In₂Ni₃ [R-3m] by DFT (r2SCAN) -> magnetization M 0.00 Bohr magnetons per atom
CrFO [P2₁/c] by r²SCAN+U -> magnetization M 0.00 Bohr magnetons per atom
LaNi3ZnAl [P2/m] by DFT (r2SCAN) -> magnetization M 0.00 Bohr magnetons per atom
HfSe2S [Pnma] by r²SCAN+rVV10 -> magnetization M 0.00 Bohr magnetons per atom
caesium difluorophosphate (CsPO₂F₂) [Pnma] by r²SCAN0 -> magnetization M 0.00 Bohr magnetons per atom
CuMnTeO6 [P42nm] by hybrid DFT (HSE06) -> magnetization M 0.22 Bohr magnetons per atom
Hg₃O₈Re₂S₂ [R-3m] by hybrid DFT (HSE06) -> magnetization M 0.00 Bohr magnetons per atom
BaNiSn₃ [I4mm] by DFT (PBE) -> magnetization M 0.00 Bohr magnetons per atom
Ra3SiO5 [P-43m] by DFT (r2SCAN) -> magnetization M 0.00 Bohr magnetons per atom
MnPdF6 [P312] by r²SCAN+U (remark: the magnetic order is undecided) -> magnetization M 0.62 Bohr magnetons per atom
B2O3 [Fdd2] by hybrid DFT (HSE06) -> magnetization M 0.00 Bohr magnetons per atom
ordered K₀.₅Na₀.₅ScTe₂ [R-3m] by r²SCAN+rVV10 -> magnetization M 0.00 Bohr magnetons per atom
KP₂S₆Sb [P2₁] by r²SCAN+rVV10 -> magnetization M 0.00 Bohr magnetons per atom
LiRh6P4 [P-6m2] by DFT (r2SCAN) -> magnetization M 0.00 Bohr magnetons per atom
BaMnO₆Te [Imma] by r²SCAN+U -> magnetization M 0.00 Bohr magnetons per atom
MgH2SO4F2 [Pnma] by HSE06+D3 -> magnetization M 0.00 Bohr magnetons per atom
TlLuMg2O5 [P63/mmc] by DFT (r2SCAN) -> magnetization M 0.00 Bohr magnetons per atom
RbMnOF [Cc] by DFT (r2SCAN) -> magnetization M 0.00 Bohr magnetons per atom
scandium oxide fluoride (ScOF) [Pca2₁] by HSE06+D3 -> magnetization M 0.00 Bohr magnetons per atom
CoFeK₂O₄ [I-4] by r²SCAN+U -> magnetization M 0.12 Bohr magnetons per atom
Hg₃O₆W [P-1] by r²SCAN+rVV10 -> magnetization M 0.00 Bohr magnetons per atom
BaBi₂Sr₂ [P-3m1] by r²SCAN+rVV10 -> magnetization M 0.00 Bohr magnetons per atom
Ba₁₄Er₅NbO₂₄ [R-3] by hybrid DFT (HSE06) (remark: 4f moments left out) -> magnetization M 0.00 Bohr magnetons per atom
BaClFI [I4/mmm] by DFT (r2SCAN) -> magnetization M 0.00 Bohr magnetons per atom